crystal & space group & method & calculated minimum direct band gap [eV] \\
\hline
Hg2Zn6S7Se & P3m1 & r2SCAN meta-GGA & 1.194 \\